Simulation summary

Within DD-PBE0 on HSE06 geometries, C on Si's site next to N on C's site in 3C-SiC (F-43m) (3C polytype, charge 0, spin 1/2, about C3v symmetry, nucleus: Si with 4 C at 1.87 to 1.91 Å, 2.66 Å from the atom with the most spin, mean of 3 alike) (remark: the isotropic part lacks core polarization) is found to have an isotropic hyperfine interaction with the ²⁹Si nucleus of -40.3 MHz and a ²⁹Si anisotropic HFCC A_aniso (A∥ = A_iso + 2A_aniso) of -2.69 MHz.